First-principles data

Calculations on an O atom (bonded to 2 Si at 1.62 Å with an angle of 160°; 4.9 Å from the defect's centre; 5.3 Å into the amorphous SiO2 from the interface) at an O vacancy (charge 0; 3.3 Å into the amorphous SiO2 from the interface) in a stack of orthorhombic Hf$_{0.5}$Zr$_{0.5}$O$_{2}$(100) slab supported on non-crystalline SiO$_{2}$ with PBEsol ΔSCF on HSE06 geometries (remark: atoms' shifts narrowly missed their lab check; one small model of the interface; the alloy is an ordered stand-in; includes this model's interface dipole) yield a core-level O 1s binding-energy shift (relative to the mean line inside the orthorhombic Hf0.5Zr0.5O2 without the defect) of 1.97 eV, an initial-state part of the O 1s shift (relative to the mean line inside the orthorhombic Hf0.5Zr0.5O2 without the defect) of 0.25 eV and a final-state contribution to the O 1s core-level shift relative to the average line inside defect-free orthorhombic Hf$_{0.5}$Zr$_{0.5}$O$_{2}$ of 1.72 eV.
Calculations on the complex formed by Zn(CH$_{3}$)$_{2}$ and SiH$_{3}$N(CH$_{3}$)$_{2}$ in the gas phase before they exchange ligands to produce Zn(N(CH$_{3}$)$_{2}$)(CH$_{3}$) and SiH$_{3}$CH$_{3}$ (multiplicity: singlet) with PW6B95-D3(BJ)//ωB97X-D3(BJ) (remark: not checked against measurements) yield a 298 K enthalpy referenced to the isolated reactants of -23.1 kJ mol⁻¹.
With scalar-relativistic r2SCAN, we obtain for the isolated neutral O–Ge diatomic system (lowest state found, referenced to the free atoms) (remark: not checked against measurements) an energy relative to the separated atoms at R = 1 Å of 30.78 eV, an energy relative to the separated atoms at R = 1.1 Å of 13.74 eV, an energy relative to the separated atoms at R = 1.2 Å of 3.691 eV, an energy relative to the separated atoms at R = 1.3 Å of -2.003 eV and an energy relative to the separated atoms at R = 1.4 Å of -5.028 eV.
With rev-vdW-DF2, we obtain for N$_{2}$ on Ru(0001) (remark: this method missed its lab check on binding energies) a free energy of adsorption with harmonic vibrational contributions at 200 °C and 10 Pa of 0.36 eV, a free energy of adsorption with harmonic vibrational contributions at 300 °C and 10 Pa of 0.58 eV and a free energy of adsorption with harmonic vibrational contributions at 400 °C and 10 Pa of 0.80 eV.
Calculations on 1,2,4-triazole adsorbed on bare Mo(110) (1.12 nm² cell) with r2SCAN+rVV10 yield an adsorption-induced dipole moment per cell, positive if its positive end points away from the surface of 0.36 e Å, an adsorption-induced work function change of -0.61 eV, a ZPE correction to the adsorption energy of -0.05 eV and a harmonic adsorption entropy at 250 °C and 1 bar of -197 J/(mol K).
With r²SCAN, we obtain for an O atom (bonded to 2 In and 1 Ga; 3.13 Å from the defect) at an O vacancy holding two H (charge +2; as one H on metal and a hydroxyl; the missing O was bonded to 3 In; nearest metals In at 1.8 Å, In at 2.3 Å, In at 2.3 Å, In at 3.2 Å and In at 3.6 Å) in a-In–Ga–Zn–O with cation ratio In:Ga:Zn = 10:1:1 (remark: not checked against measurements; a learned potential made the glass; without the cell's charged background, about 0.2 eV higher per unit of positive charge; with the core hole its sign may differ) an O 1s XPS binding energy shift (initial-state approximation) referenced to the mean of all O sites in the defect-free film of 0.24 eV and a defect-induced initial-state shift in the O 1s binding energy of the same atom of 0.09 eV.
With r2SCAN ΔSCF, we obtain for a Ga atom (neighbours O at 1.89, 1.92 and 1.97 Å; H at 1.55 Å; nearest metal Ga at 3.12 Å; 1.55 Å from the defect) at interstitial H (charge -1; as H on metal; nearest metals Ga at 1.6 Å, Ga at 2.4 Å, Ga at 2.6 Å, Ga at 2.9 Å and Ga at 2.9 Å) in glassy Ga$_{2}$O$_{3}$ (remark: not checked against measurements; a learned potential made the glass; the structure isn't a minimum in HSE06; usually not the lowest form at this charge; without the cell's charged background, about 0.2 eV higher per unit of positive charge) a Ga 2p core-level binding energy shift relative to the Ga average in the defect-free film of -0.30 eV.
Calculations on the reaction Hf(OiPr)4 → Hf(OiPr)3* + OiPr* (Hf(OiPr)4 = tetraisopropoxohafnium) on OH-terminated wz-CoO(0001), 5.7 bridge-bonded OH per nm², a model for cobalt's native oxide (in-plane cell area 1.40 nm²) with r2SCAN+rVV10 yield a d_Hf-O (new bond, product state) of 2.22 Å and a d_O-Co (new bond, product state) of 2.02 Å.